Calculated properties

As-terminated GaAs(001)/Al2O3 heterostructure, As atom (bonded to 1 Al at 2.38 Å, 1 As at 2.48 Å and 2 Ga at 2.48 to 2.53 Å; 2.5 Å from the defect's centre; 1.4 Å into the GaAs from the interface) at an As dangling bond (backed by two Ga and one As) (charge -1; 1.2 Å into the GaAs from the interface) in a stack / PBEsol ΔSCF on HSE06 geometries (remark: atoms' shifts narrowly missed their lab check; one small model of the interface) / As 3d CLS vs. the mean BE in the defect-free GaAs interior -0.09 eV / initial-state component of the As 3d binding-energy shift, referenced to the average peak position inside the pristine GaAs -0.19 eV / screening contribution to the As 3d core-level shift, referenced to the average inside the GaAs without the defect 0.10 eV
c-BAs, antisite As on the B sublattice neighboring a B-site vacancy, charge -1, atom: As with 4 As at 2.37 to 2.40 Å, part of the defect / HSE06 ΔSCF on r2SCAN geometries (remark: such values missed their lab check; one k-point can split like atoms by about 0.3 eV) / As 3d binding energy shift with respect to the pristine bulk 0.09 eV